First-principles data

[rev-vdW-DF2//r2SCAN+rVV10] amorphous Al2O3 with 7.2 OH per nm², reaction [C5H7O2]* + Ru(EtCp)2 → EtCp* + [C5H7O2]Ru(EtCp)* (Ru(EtCp)2 = bis(ethylcyclopentadienyl)ruthenium) at a full inhibitor layer of acetylacetone (enol) (bound by Hacac + OH* → C5H7O2* + H2O; 3.6 per nm²), 1.11 nm² cell (remark: not checked against measurements; a surface atom is drawn up, over an unknown barrier; from a constrained structure, not a true saddle; one patch of a glass that a learned potential made; the slab has a lower form): energy of the transition state with respect to the separated reactants = 3.46 eV
[ωB97M-V//r2SCAN+rVV10] a-SiO2 (4.1 OH/nm²), reaction [C2H3O2]* + Ru(EtCp)(NC4H4) → EtCp* + [C2H3O2]Ru(NC4H4) (Ru(EtCp)(NC4H4) = (ethylcyclopentadienyl)(pyrrolyl)ruthenium) at a full inhibitor layer of acetic acid (bound by AcOH + OH* → C2H3O2* + H2O; 3.4 per nm²), less one molecule per cell,, surface cell area 1.45 nm² (remark: not checked against measurements; from a constrained structure, not a true saddle; one patch of a glass that a learned potential made; the slab has a lower form): energy of the transition state with respect to the separated reactants = 2.59 eV, energy barrier with respect to the adsorbed state = 3.64 eV
[optB88-vdW//r2SCAN+rVV10] bare TiN(100) slab, reaction [CH3S]* + MoCl5 → Cl* + [CH3S]MoCl4 at a full inhibitor layer of methanethiol (bound by MeSH → CH3S* + ½ H2; 6.2 per nm²), surface cell area 1.78 nm² (remark: not checked against measurements; from a constrained structure, not a true saddle): energy of the transition state with respect to the separated reactants = -0.40 eV
[optB88-vdW//r2SCAN+rVV10] bare Ru(0001), reaction [C5H6O2]H* + HfCp(NMe2)3 → [C5H6O2]Hf(C5H5)(NMe2)2* + HNMe2 (HfCp(NMe2)3 = (cyclopentadienyl)tris(dimethylamido)hafnium) at a full inhibitor layer of acetylacetone (enol) (bound by Hacac → C5H7O2* + ½ H2; 2.5 per nm²), 1.57 nm² cell (remark: not checked against measurements): energy of the transition state with respect to the separated reactants = -0.31 eV, energy barrier with respect to the adsorbed state = 0.90 eV, reaction energy to the adsorbed products, relative to the separated reactants = -1.24 eV, reaction energy from the separated reactants to the separated products = -0.74 eV
[r2SCAN+rVV10] amorphous HfO2 with 6.7 OH per nm², reaction O-[C4H12NSi]* + Hf(NMe2)4 → O-Hf(NMe2)3* + [C4H12NSi]NMe2 (Hf(NMe2)4 = tetrakis(dimethylamido)hafnium) at a full inhibitor layer of bis(dimethylamino)dimethylsilane (bound by SiMe2(NMe2)2 + H* → SiC4H12N* + C2H7N; 1.7 per nm²), 1.19 nm² cell (remark: not checked against measurements; a higher saddle may lie on the way; an unconfirmed saddle; one patch of a glass that a learned potential made; other bonds change too): energy of the transition state with respect to the separated reactants = 0.84 eV, energy barrier with respect to the adsorbed state = 1.74 eV
[rev-vdW-DF2//r2SCAN+rVV10] bare (110) face of tungsten, reaction SiH2I2 → SiH2I* + I* at a full inhibitor layer of butanethiol (bound by BuSH → C4H9* + S* + ½ H2; 2.7 per nm²), surface cell area 1.48 nm² (remark: not checked against measurements; the inhibitors move aside, over an unknown barrier; the top may be a constrained point on the way into the layer): energy of the transition state with respect to the separated reactants = 0.43 eV
[rev-vdW-DF2//r2SCAN+rVV10] bare (111) face of copper, reaction [C5H7O2]* + Hf(OiPr)4 → OiPr* + [C5H7O2]Hf(OiPr)3* (Hf(OiPr)4 = tetraisopropoxohafnium) at a full inhibitor layer of acetylacetone (enol) (bound by Hacac → C5H7O2* + ½ H2; 2.7 per nm²), surface cell area 1.48 nm² (remark: not checked against measurements; an unconfirmed saddle): energy of the transition state with respect to the separated reactants = 0.06 eV, energy barrier with respect to the adsorbed state = 0.80 eV
[r2SCAN+rVV10] amorphous Si3N4, surface groups: 4.3 NH2/nm² + 4.3 NH/nm², reaction N-H* + Ru(tmm)(CO)3 → N-Ru(CO)3(tmm·H)* (Ru(tmm)(CO)3 = tricarbonyl(trimethylenemethane)ruthenium) at a full inhibitor layer of 2,2,6,6-tetramethyl-3,5-heptanedione (enol) (bound by Hthd + NH2* → C11H19O2* + NH3; 1.7 per nm²), surface cell area 1.16 nm² (remark: not checked against measurements; from a constrained structure, not a true saddle; its edge-sharing tetrahedra may be unusually reactive; one patch of a glass that a learned potential made; the slab has a lower form): energy of the transition state with respect to the separated reactants = 3.82 eV, energy barrier with respect to the adsorbed state = 4.35 eV, ETS(inhibited) − ETS(uninhibited), each at its best site = 3.45 eV